First-principles data

When Mn on B's site in BN [F-43m] (charge +2, spin 1, about Td symmetry, nucleus: Mn with 4 N at 1.73 Å, part of the defect and with the most spin) is calculated with r2SCAN on HSE06 geometries (remark: not checked against measurements), the C_Q(⁵⁵Mn) is 0.00 MHz. We ran PBEsol on HSE06 geometries on manganese replacing silicon (Mn_Si) in 3C-SiC [No. 216] (3C polytype, charge -1, spin 2, about Cs symmetry, nucleus: Mn with 4 C at 2.01 to 2.02 Å, part of the defect and with the most spin) (remark: not checked against measurements) and found that its C_Q(⁵⁵Mn) is 25.7 MHz.